Computed values

YRhAl5 [P4/mmm] by r²SCAN => mean Bader basin volume (Y) 15.4 Å³, mean Bader basin volume (Rh) 37.0 Å³, mean Bader basin volume (Al) 14.7 Å³
C₃H₆CdO₆ [C2/c] by r²SCAN+rVV10 => mean Bader basin volume (Cd) 14.3 Å³, mean Bader basin volume (H) 3.2 Å³, mean Bader basin volume (C) 6.3 Å³, mean Bader basin volume (O) 16.2 Å³